DFT results

crystal, symmetry, case, method, remark, ΔE_sub [eV]
HgZn2S2Se, "P3m1, trigonal", "P_{Se} (next to 4 Hg), 1 in 6", AM05, doubtful: it includes the strain energy of another functional's geometry, 0.4
ReNCl4, "I4, tetragonal", "W_{Re}, 1 in 4", DFT (LDA), doubtful: it includes the strain energy of another functional's geometry, -0.3
CdZnSSe, "R3m, rhombohedral", "Ga_{Zn}, 1 in 7", PET-OMAD-S+D3(BJ) (machine-learned potential), -, 0.7
W3Se5S, -, "Sb_{Se} (site 2 of 3) in a sheet, 1 in 20", PET-OMat-S (machine-learned potential), -, 1.5
ordered Ga0.2Al0.8Sb, "Cm, monoclinic", "Te_{Sb} (next to 4 Al), 1 in 15", DFT-PBE, doubtful: it includes the strain energy of another functional's geometry, 0.4
BiSbSeTe2, "Cm, monoclinic", "Br_{Te} (site 1 of 4), 1 in 12", DFT (LDA), -, -0.5
MgHgSeTe, R3m, "I substituting for Te (next to 3 Hg and 1 Mg), 1 in 8", PBE+D3, doubtful: it includes the strain energy of another functional's geometry, -0.1
MgPb2, "P-6m2, hexagonal", "Sb_{Pb} (next to 6 Mg and 6 Pb), 1 in 16", DFT-PBEsol, -, 0.0
ordered GaTe0.5Se0.5, "R3m, rhombohedral", "As_{Te}, under -1% of biaxial strain in the (0001) plane (on the ordered crystal's own axes), 1 in 7", PBE+D3(BJ), -, 0.8
LaCu2Ge2, "I4/mmm, tetragonal", "Ru_{Cu}, 1 in 10", DFT-r2SCAN, -, 0.1
fcc Ag, -, "Cu_{Ag}, 1 in 27", PW91, doubtful: it includes the strain energy of another functional's geometry, 0.4
Hf2ZrS3Se3, P3m1, "Cl substituting for S (site 3 of 3), 1 in 12", DFT (LDA), doubtful: it includes the strain energy of another functional's geometry, -0.3
Al3PSb2, "Cm, monoclinic", "Sn_{P}, 1 in 5", DFT-r2SCAN, doubtful, 2.3
alpha-Ti, -, "Mo_{Ti}, 1 in 36", DFT-PBE, -, 0.6
Si3C, P3m1, "P substituting for C, 1 in 9", DFT-r2SCAN, doubtful: it includes the strain energy of another functional's geometry, -0.6
PtPdGeSi, "P21/m, monoclinic", "Ga_{Ge}, 1 in 8", PET-OMAD-S (machine-learned potential), -, -0.4
β-Si3N4, P63/m, "O substituting for N (site 1 of 2), 1 in 16", SevenNet-0 (machine-learned potential), -, -1.3
La2O3, "C2/m, monoclinic", "N_{O} (12-fold site), under -4.5% of biaxial strain in the (11-20) plane, 1 in 15", PBEsol+D3, doubtful: it includes the strain energy of another functional's geometry, 5.1
NbMoN2, "P63/mmc, hexagonal", "Pb_{Nb}, 1 in 8", PET-MAD-S 1.6 (machine-learned potential), -, 5.1
orthorhombic RuB2, -, "Ag_{Ru}, 1 in 16", DFT-r2SCAN, -, 4.9
HfZrS3Se, "P3m1, trigonal", "Bi_{Se}, 1 in 4", DFT (LDA), doubtful: it includes the strain energy of another functional's geometry, 2.5
Al2Cu, "P-3m1, trigonal", "Fe_{Cu}, 1 in 9", DFT-r2SCAN, -, 0.2
2H-MoS2, "P63/mmc, hexagonal", "As_{S}, under +1.5% of biaxial strain in the (0001) plane, 1 in 16", vdW-DF-cx, doubtful: it includes the strain energy of another functional's geometry, 2.0
ordered Si2.5Ge1.5C, "C2, monoclinic", "Sn_{Ge} (site 1 of 2), 1 in 9", LAK, doubtful: it includes the strain energy of another functional's geometry, 0.5